formula & system & method & remark & Zn 2p XPS binding energy shift vs. the mean over Zn atoms in the defect-free film [eV] \\
\hline
amorphous In-Ga-Zn oxide (In:Ga:Zn = 1:2:1) & Zn atom (neighbours O at 1.91, 1.96, 2.04 and 2.05 Å; nearest metal Ga at 2.98 Å; 2.41 Å from the defect) at interstitial H (charge +1; as a hydroxyl; nearest metals Zn at 2.4 Å, Ga at 2.5 Å, In at 2.7 Å, Zn at 2.8 Å and Zn at 2.9 Å) & r2SCAN ΔSCF & not checked against measurements; a learned potential made the glass; without the cell's charged background, about 0.2 eV higher per unit of positive charge & 0.94 \\
amorphous Ga-Zn oxide (Ga:Zn = 1:5) & Zn atom (with a share of the trapped electrons; neighbours O at 1.92, 2.06 and 2.15 Å; nearest metal Zn at 2.45 Å; 2.76 Å from the defect) at interstitial H (charge -1; as a hydroxyl; nearest metals Zn at 2.5 Å, Zn at 2.6 Å, Zn at 2.7 Å, Zn at 2.8 Å and Zn at 2.9 Å) & r2SCAN ΔSCF & not checked against measurements; a learned potential made the glass; metals trap two of the electrons, and in HSE06 such forms are almost never as stable as charge +1; includes a lasting rearrangement of the glass; without the cell's charged background, about 0.2 eV higher per unit of positive charge & 0.22 \\